formula & space group & case & method & remark & result \\
\hline
tetragonal ordered Ca₀.₅Sr₀.₅O₂ & I422, tetragonal & +3% uniaxial deformation along [001] & vdW-DF2 & - & strain energy 8.019 meV atom⁻¹; uniaxial tensile stress (negative in compression) 6.227 GPa \\
In2AsSb & P-4m2 & -0.75% biaxial strain in the (100) plane & LDA & - & strain energy 1.019 meV atom⁻¹; average in-plane normal stress (+ tensile, − compressive) -0.730 GPa \\
Mn2FePtZn4 & Pmmm & -1% uniaxial strain along [100] & PET-OMat-S (machine-learned potential) & - & strain energy 0.668 meV atom⁻¹; uniaxial tensile stress (negative in compression) -1.564 GPa \\
monoclinic ordered In₀.₇₅Al₀.₂₅N & Cm, monoclinic & biaxially strained by +0.75% in the (001) plane & TPSS & - & strain energy 0.919 meV atom⁻¹; average in-plane normal stress (+ tensile, − compressive) 1.632 GPa \\
trigonal Ta₅MoC₃N₃ & P3m1, trigonal & +1% uniaxial deformation along [112̄0] & PET-OMat-S (machine-learned potential) & - & strain energy 1.526 meV atom⁻¹; uniaxial tensile stress (negative in compression) 4.396 GPa \\
orthorhombic ordered Ga₀.₅Al₀.₅P & Pmn2₁, orthorhombic & biaxially strained by -3% in the (001) plane & PBEsol & - & strain energy 16.44 meV atom⁻¹; average in-plane normal stress (+ tensile, − compressive) -4.403 GPa \\
tetragonal ordered Al₀.₅Ga₀.₅As & P4̄m2, tetragonal & biaxially strained by -0.8% in the (001) plane & GFN1-xTB (tight binding) & - & strain energy 0.739 meV atom⁻¹; average in-plane normal stress (+ tensile, − compressive) -0.651 GPa \\
tetragonal ordered Sc₀.₅Al₀.₅N & P4/mmm, tetragonal & biaxially strained by +2% in the (001) plane & WC & - & strain energy 10.26 meV atom⁻¹; average in-plane normal stress (+ tensile, − compressive) 8.028 GPa \\
monoclinic RuCo₂Cu & C2/m, monoclinic & ε = +3.6% along [010], all other strain components zero & SevenNet-0 (machine-learned potential) & not the ground state & strain energy 11.71 meV atom⁻¹; uniaxial tensile stress (negative in compression) 8.158 GPa \\
In₃GaSe₃S & - & two-dimensional crystal, both in-plane lattice constants changed by -1.5% & r2SCAN & - & strain energy 3.973 meV atom⁻¹; mean normal membrane stress (tension positive) -1.314 N/m \\
2H-aluminium nitride & - & ε = -2.4% along [112̄0], all other strain components zero & MEAM (force field) & - & strain energy 6.543 meV atom⁻¹; uniaxial tensile stress (negative in compression) -8.649 GPa \\
orthorhombic ordered Ta₅Ge₂.₅Si₀.₅ & Fmm2, orthorhombic & +2.4% (001) biaxial strain, out-of-plane dimension fixed & MACE-MPA-0 (machine-learned potential) & - & strain energy 29.69 meV atom⁻¹; average in-plane normal stress (+ tensile, − compressive) 11.15 GPa \\